Compound	Symmetry	Theory	Volume [Å³/atom]
BaNi2SnSb	P4/nmm	r2SCAN	21.9